Computed values

| formula | symmetry | theory | colour CIELAB (L*) | colour CIELAB (a*) | colour CIELAB (b*) | colour CIELAB (C*) |
|---|---|---|---|---|---|---|
| orthorhombic In3Mg4 | Immm | r²SCAN | 94 | -1 | 1 | 1 |
| monoclinic As2P3SeY6 | C2/m | r²SCAN | 64 | 0.00 | -1 | 1 |
| orthorhombic CuRh5W4 | Pmmm | r²SCAN | 83 | 1 | 1 | 1 |
| La4Pd2Au5 | P2/m | r²SCAN | 72 | 5 | 2 | 6 |
| CaZn4Ga3 | P4/mmm | r²SCAN | 75 | -1 | -9 | 9 |
| hexagonal La2NiSi3 | P6/mmm | r²SCAN | 75 | -3 | 4 | 5 |
| tetragonal CaPt3Si | I4mm | r²SCAN | 81 | 0.00 | 3 | 3 |
| orthorhombic Ag10LaZn2 | Fmmm | r²SCAN | 89 | 0.00 | 5 | 5 |